[SevenNet-0 (machine-learned potential)] orthorhombic ordered Mg0.6Zn0.4Se0.4Te0.6 (No. 44): Hill shear modulus = 14.96 GPa, E_Hill = 40.12 GPa, Poisson's ratio from the Hill-averaged bulk and shear moduli = 0.341, vL (polycrystal) = 3.857 km s⁻¹, vt (polycrystal) = 1.893 km s⁻¹, θD from elastic constants = 204.6 K
[LDA] tetragonal intermetallic MoMnFeAl (No. 99), (100) in-plane biaxial strain of +3.6%, no out-of-plane cell relaxation: near-Fermi-level density of states (DOS, window half-width ≈ 0.2 eV) = 0.476 states/eV per atom, mean Fermi velocity ⟨vF⟩ = 2.378 10⁵ m/s, E(ε) − E(0) = 49.53 meV atom⁻¹, mean in-plane stress σ∥ (positive = tensile) = 17.15 GPa